a-HfO2 with F coverage of 6.7 nm⁻², surface Hf atom (bonded to 5 O and F, and to Br of the adsorbate; 3.2 Å below the adsorbate-free surface's top heavy atom) beside reacted HBr (split into Br (on Hf) and H (on O)), coverage = 0.84/nm2 / HSE06 ΔSCF on r²SCAN+rVV10 geometries (remark: its lab check passed, but had no case like this; one small patch, and a learned potential made the glass; the surface is metastable, as it has a lower form; other products may be lower; less sure for a transition metal in a compound) / core-level Hf 4f7/2 binding-energy shift (relative to the substrate's own line): 0.51 eV